Calculated properties

According to r2SCAN+rVV10, the reaction NH3(g) → NH2* + H* (dissociative adsorption) at two bonded surface atoms (bare C and bare C) on diamond (110) (H-terminated apart from the reacting site) (1.07 nm² simulation cell) has a Bader charge of reacting N (TS) of -1.01 e and a Bader charge of reacting H (TS) of 0.43 e.
At the G0W0@ωB97X-D3(BJ)//ωB97X-D3(BJ) level, gaseous Y(EtCp) (name: (ethylcyclopentadienyl)yttrium) (remark: not checked against measurements; a ground state's spin is unsure) shows a binding energy of occupied level 19, counted from the highest, with levels of like energy grouped of 33.0 eV.
At the r2SCAN on HSE06 geometries level, substitutional Y on the Al site adjacent to substitutional Zn on the Al site in 2H-aluminium nitride (charge +1, spin 1, about C1 symmetry, nucleus: N with 3 Al at 1.91 Å and 1 Zn at 2.19 Å, 3.31 Å from the atom with the most spin) (remark: in a test radical the isotropic part was over 25% off the all-electron value) shows an isotropic ¹⁴N hfcc of 14.2 MHz and a dipolar hyperfine coupling T of ¹⁴N (A∥ = A_iso + 2T) of 11.9 MHz.
At the r2SCAN+rVV10 level, the band of the rock of CH3 bonded to N (the 3rd highest in wavenumber of 3 such; 6 modes per cell) at the reacting site after the step O-H* + Hf(NMe2)4 → O-Hf(NMe2)3* + HNMe2 on Si0.5Ge0.5(100), with OH on each dimer's Si and H on its Ge, on alternate sides of the row (1.2 nm² cell) (remark: one random arrangement of the alloy; the product may have lower forms) shows an ω_harm (lowest mode of the band) of 1075 cm-1 and a highest harmonic frequency in the band of 1098 cm-1.
At the DD-PBE0 on HSE06 geometries level, substitutional F on the O site adjacent to substitutional Ge on the Zr site in monoclinic zirconium(IV) oxide (q = 0, S = 1/2, 3-fold coordinated O site with a mean Zr–O distance of 2.09 Å, approximate C1 symmetry) (remark: this charge is never the stable one) shows a total spin population on the F atoms of 0.04 electrons, a total spin population on the Ge atoms of 0.47 electrons, a total spin population on the O atoms of 0.44 electrons and a total spin population on the Zr atoms of 0.05 electrons.
According to DFT (r2SCAN), an O vacancy with added H near the interface of SiO2 on Si0.75Ge0.25(001) strained to Si (0.4 Å into the amorphous SiO2 from interface 1) (remark: one site in one model; not checked against measurements) has an Eb (>0 bound) vs. interstitial H at 5.4 Å in a-SiO2, EF = E_VBM(Si0.75Ge0.25) of 1.11 eV.
According to PBE0-D3(BJ)/SMD//B3LYP-D4, the breaking of the In-N bond in a cluster model of InN, In(OH)F(H2O)-NHIn(OH)2(H2O), on reaction with H3PO4 in the aqueous phase (alternative path (not the lowest found) with the incoming ligand adding to the metal first, 3 extra explicit waters, 1 M etchant) (remark: this method missed its lab check; the metal has fewer neighbors than in many solids, so may react far more easily than its film; the metal may hold too few waters; ωB97M-V's barriers on metals are below measured ones; forms with a further bridge, which can be much lower, were left out) has an activation free energy at 25 °C (largest rise from the reactants or any earlier minimum) of 71.7 kJ mol⁻¹.
According to DFT (r2SCAN), GaP (F-43m) with Sn on 3.12% of the Ga sites (7.7×10²⁰ cm⁻³) (periodic array of neutral dopants, at the undoped r2SCAN lattice, no spin-orbit coupling) (remark: the same calculation in HSE06 missed its lab check) has a theoretical energy gap change of the dopant-free host with an equal number of excess electrons in a homogeneous neutralizing background of -0.009 eV.
According to DFT (r2SCAN), interstitial Au in Nb2N (P-31m) (remark: not checked against measurements; a lower, disordered structure isn't counted) has an E_sol(Au) vs. bulk Au of 6.50 eV.
According to LDA on r2SCAN+rVV10 geometries, a polar o-phase (Pca21) Hf0.5Zr0.5O2 (010) film with 6 layers of metal ions and vacuum on both sides (slab with 1 additional O per side in a 27 Å² cell forming surface peroxide, c as the polar axis, Hf planes alternating with Zr planes) (remark: not checked against measurements; the bare film is only metastable) has an adsorption energy per O atom as peroxide, relative to the bare film and O2 (negative if favorable) of -0.045 eV.
According to HSE06-D3(BJ)//r2SCAN+rVV10, the etch step (*O)3Si(OSi(CH3)3) + HF(g) + H2O(g) → (*O)2SiF(OSi(CH3)3) + *OH + H2O(g) (HF breaking the Si-O back bond, with H2O as the proton's relay) on amorphous SiO2 with 2.1 OSiMe3 and 2.1 OH per nm² (at the Si that starts bonded to O at 1.59, O at 1.61, O at 1.65 and O at 1.65 Å, whose 1.61 Å bond breaks, 1.45 nm² cell) (remark: one patch of a glass that a learned potential made; one site of one small amorphous model; the saddle covers only part of the step) has a theoretical gap between the highest occupied and lowest unoccupied levels of the thin slab at the TS, including surface states of 6.39 eV.
At the hybrid DFT (HSE06) level, Au on Si's site next to Sb on Si's site in diamond cubic Si (Fd-3m) (charge -1, spin 1/2, about Cs symmetry, nucleus: Si with 4 Si at 2.36 to 2.37 Å, 3.8 Å from the atom with the most spin, mean of 2 alike) (remark: the isotropic part lacks core polarization) shows an A_iso(²⁹Si) of -23.6 MHz and an axial component b of the ²⁹Si hyperfine tensor (A∥ = a + 2b) of -3.78 MHz.
At the DFT (r2SCAN) level, a Ga atom (bonded to 4 O; 2.45 Å from the defect) at interstitial H (charge -1; as a hydroxyl; nearest metals Ga at 2.4 Å, Ga at 2.5 Å, In at 2.6 Å, Ga at 2.8 Å and In at 3.2 Å) in a-InGaZnO (In:Ga:Zn = 2:3:1) (remark: not checked against measurements; a learned potential made the glass; the structure isn't a minimum in HSE06; metals trap two of the electrons, and in HSE06 such forms are almost never as stable as charge +1; without the cell's charged background, about 0.2 eV higher per unit of positive charge; with the core hole its sign may differ) shows an initial-state Ga 1s core-level shift (CLS) from the mean Ga binding energy in the defect-free film of 0.29 eV and a Ga 1s binding energy shift in the initial-state approximation, relative to the same atom without the defect of 0.43 eV.
At the r2SCAN+rVV10 level, Al- and H-doped o-HfO2 (Pca2₁), Al on 6.25% of cation sites and H on 3.12% of anion sites (zero stress, single Hf30Al2O62H2 SQS, homogeneous polarization switching via the tetragonal phase) (remark: the tetragonal structure is distorted) shows a saddle-point volume per cation site of 33.01 Å3 and a theoretical energy band gap (at the transition state) of 4.82 eV.
According to r2SCAN molecular dynamics, the recoil ejection of W from the surface of initially bare W(110), then modified (added O: 7.1 per nm²) (kick along the outward normal to the W atom, which has 10 W-W and 2 W-O bonds to the surface and lies 1.15 Å below the highest atom, 0.85 nm² cell at 0 K, one trajectory after a recoil of 14.09 eV) has a largest force drawing W back toward the surface of 5.44 eV/Å, a vertical rise Δz of W at maximum force of 0.47 angstrom, an angle between the flight direction and the surface normal as the W comes clear of 30 degrees, an E∥ of W as it clears the surface of 0.24 eV, a substrate kinetic energy as the tungsten atom escapes from the surface of 1.31 eV and a displacement of the most displaced slab atom as the tungsten atom clears the surface of 0.57 angstrom.
At the r2SCAN+rVV10 level, acetic acid adsorbed on bare rutile GeO2(110) (undissociated, 0.93 molecules/nm²) (remark: depends on the slab's thickness; at best metastable, as a reacted form is lower in r2SCAN+rVV10) shows a ΔE_ads (negative means binding) of -1.61 eV.
According to DFT (r2SCAN), V at an Hf site in a-Hf41Si11N48 (averaged over sites) (remark: a learned potential made the glass) has an electrons lost by V according to Bader charge analysis of 1.34 e, an atomic volume of V from Bader analysis of 10.9 Å3, a magnetic moment per V atom of 1.90 μ_B and a separation of the vanadium atom from its closest neighbor of 2.06 angstrom.
At the rev-vdW-DF2 level, the reaction Zr(CH3NCH2)(N(CH3)2)2(Cp)* → Zr(N(CH3)2)2(Cp)* + CH3NCH2* on Al-terminated D023-ZrAl3(110) (remark: this method missed its lab check) shows an activation energy from the adsorbed reactant of 0.65 eV.
At the rev-vdW-DF2 + harmonic transition-state theory level, outward diffusion of O at the TiN(100) surface (oxygen at 1.4 atoms per nm², moving from its lowest energy minimum at depths of 2.15 to 4.3 Å to its lowest at depths up to 2.15 Å) (remark: not checked against measurements) shows a lg(k/s⁻¹) at 200 °C of -7.8, a lg(k/s⁻¹) at 300 °C of -4.1 and a lg(k/s⁻¹) at 400 °C of -1.6.
According to ωB97M-V/SMD//B3LYP-D4, the aqueous oxidation of the Si-B bond of SiH2(OH)-BH3⁻ (a cluster model of boron-doped silicon) by H2O2 with NH3 (concerted oxidation pathway, 3 extra explicit waters, 1 mol L⁻¹ pre-associated etchant) (remark: this method missed its lab check) has an activation free energy at 25 °C (largest rise from the reactants or any earlier minimum) of 111.2 kJ mol⁻¹ and a log10 of the reaction rate per bond in 1/s from the Eyring equation at 25 °C with the preassociated etchant complex at 1 M of -6.7.
According to LAK on r2SCAN geometries, a Ga atom (bonded to 4 O at 1.83 to 1.90 Å) in amorphous Ga2O3 (defect-free, quenched sample 6) (remark: such values missed their lab check; a learned potential made the glass) has a ⁷¹Ga C_Q of 16.0 MHz.
At the harmonic transition-state theory on optB88-vdW//rev-vdW-DF2 level, the reaction SiH3Cl* → SiH3* + Cl* on Ni/Si-terminated NiSi(111) precovered with 1.9 (Cp) per nm² (periodic surface cell of 1.54 square nanometres) (remark: the same calculation in rev-vdW-DF2 missed its lab check on clean surfaces' barriers) shows a log10 of the reverse rate constant in s⁻¹ at 300 °C, per site at unit coverages of -3.1 and a log10(sr) at 300 °C, with sr the reactive sticking coefficient without blocking by the layer of -1.7.
At the HISS level, a pristine Si-O bond near the interface of non-crystalline SiO2 on β-Ga2O3(-201) (1.7 Å into the amorphous SiO2 from interface 1, total charge 0, reaction: Si-O + H2O → Si-OH + H-O) (remark: one path at one site in one model; the bonds that change differ from those named; not checked against measurements) shows an energy of the initial state with respect to the neutral site plus free H2O of 0.72 eV, an apparent reaction barrier measured from the isolated neutral site and gaseous H2O of 0.74 eV and an EFS − E(site⁰) − E(H2O, gas) of -0.40 eV.
According to rev-vdW-DF2//r2SCAN+rVV10, the reaction HF(g) → F(surface) + 1/2 H2(g) on F-covered Nb(110) at a coverage of 9.8 F atoms/nm², starting from the clean surface (in-plane supercell area: 0.92 nm2) (remark: r2SCAN+rVV10 missed its lab check) has a coverage-averaged reaction energy, 0 → this coverage of -2.05 eV.